Zr5Te4 in I4/m, Sb substituting for Zr (12-fold site), 1 in 15 by HSE06 -> electronic density of states near the Fermi level (within about 0.4 eV) 0.450 states/eV per atom
4Hb-TaSe2 in P63/mmc, Ge substituting for Se (site 1 of 2), 1 in 24 by HSE06 -> electronic density of states near the Fermi level (within about 0.4 eV) 0.436 states/eV per atom
Mn4VHf in F-43m, No. 216, tantalum dopant on a hafnium site (Ta_Hf), 1 out of 4 by PBEsol -> electronic density of states near the Fermi level (within about 0.4 eV) 1.472 states/eV per atom, spin polarization near the Fermi level 3.57 %
NiMnN2 in I-42d, No. 122, iron dopant on a nickel site (FeNi), 1 out of 8 by PBEsol -> electronic density of states near the Fermi level (within about 0.4 eV) 0.689 states/eV per atom
Cr2MnGeSe6 in R3, No. 146 by r²SCAN+rVV10 -> electronic density of states near the Fermi level (within about 0.4 eV) 0.344 states/eV per atom, spin polarization near the Fermi level 39.30 %, highest spin moment of any atom 4.019 μB
SrHf2N3 in C2/m, Cl substituting for N (4-fold site), 1 in 15 by r²SCAN+SOC -> electronic density of states near the Fermi level (within about 0.4 eV) 0.234 states/eV per atom
AuSb in Pnma, No. 62, bismuth dopant on an antimony site (BiSb), 1 out of 16 by LDA -> electronic density of states near the Fermi level (within about 0.4 eV) 0.368 states/eV per atom
Co2LaAsN in Cmcm, No. 63 by r²SCAN -> electronic density of states near the Fermi level (within about 0.4 eV) 0.645 states/eV per atom, spin polarization near the Fermi level -28.76 %, highest spin moment of any atom 1.429 μB